First-principles data

With HSE06, we obtain for HfNi6Sb in No. 123 a density of states within about 0.4 eV of the Fermi level of 0.352 states/eV per atom. With r²SCAN, we obtain for a neutral vacancy on the Hf sublattice in HfIr3B4 in No. 147 (48-atom cell) a density of states within about 0.4 eV of the Fermi level of 0.174 states/eV per atom. Calculations on Sc2Ru3Ni in R-3m with r²SCAN yield a density of states within about 0.4 eV of the Fermi level of 0.769 states/eV per atom. With rev-vdW-DF2, we obtain for Ta4PdIr11 in Ama2 (far pair) a density of states within about 0.4 eV of the Fermi level of 0.403 states/eV per atom. Calculations on YSc3Al4 in No. 229 with WC yield a density of states within about 0.4 eV of the Fermi level of 0.523 states/eV per atom. With PBEsol, we obtain for Ta on the Y site (next to 3 N) in Y8CN3 in No. 166 (1 in 32) a density of states within about 0.4 eV of the Fermi level of 0.802 states/eV per atom. Calculations on Au on the Pd site (14-fold site) in Mg2Pd5P2 in No. 123 (1 in 20) with r²SCAN+SOC yield a density of states within about 0.4 eV of the Fermi level of 0.217 states/eV per atom. Calculations on Ag on the Mg site in MgRh2Bi4 in No. 166 (1 in 4) with r²SCAN yield a density of states within about 0.4 eV of the Fermi level of 0.528 states/eV per atom. With PBEsol, we obtain for Nb on the Ti site in Ti2Rh in No. 139 (2.78% Nb) a density of states within about 0.4 eV of the Fermi level of 0.620 states/eV per atom. Calculations on Ba3TaSn2O9 in P4/mmm with PBEsol yield a density of states within about 0.4 eV of the Fermi level of 0.103 states/eV per atom. With r²SCAN+D3(BJ), we obtain for Pb on the In site in In2Bi2Te5 in No. 164 (1 in 8) (remark: doubtful) a density of states within about 0.4 eV of the Fermi level of 0.330 states/eV per atom. Calculations on Mo2Si3C5 in No. 8 with PBEsol yield a density of states within about 0.4 eV of the Fermi level of 0.400 states/eV per atom.